Computed values

Within WC, Zr₅FeZn₄ (P4/mmm) is found to have a net moment of 0.06 μB per atom.
Ta₂Cr₃Fe (R3̄m) was studied in MS1, where its net moment equals 0.51 μB per atom.
The (11-20) surface of La2CoRhO6 (R-3) (8.4 Å film) was studied in r2SCAN, where its net moment equals 0.40 μB per atom.
Within rMS-RPBEl, the (100) surface of CaMnNiP2 (I-4m2) (3.8 Å film) is found to have a net moment of 0.65 μB per atom.
The (100) surface of Co2Cu5 (C2/m) (8.2 Å film) was studied in vdW-DF-cx, where its net moment equals 0.45 μB per atom.
the (101) Fe₃Co₄ surface (I4/mmm) (8.3 Å film) was studied in r2SCAN, where its net moment equals 2.32 μB per atom.
Within LDA, the (001) RhCo surface (P2/m) (18.9 Å film) is found to have a net moment of 0.93 μB per atom.
A two-dimensional crystal of NbFeSe₂ (P2₁/c) (2 layers) was studied in LDA, where its net moment equals 0.47 μB per atom.
A (001) film of MoNiB2 (about 13 Å thick (on the ordered crystal's own axes), with Co for the outermost Ni) was studied in r2SCAN, where its net moment equals 0.11 μB per atom.
Within HSE06, the (11-20) surface of Fe2Co3Pd3 (P3m1) (4.0 Å film) is found to have a net moment of 1.72 μB per atom.
Within r2SCAN, VFe₄S₄ (I4/m) is found to have a net moment of 1.08 μB per atom.
Within PBEsol, ScTi₃Co₄Ni₄ (Cm) is found to have a net moment of 0.08 μB per atom.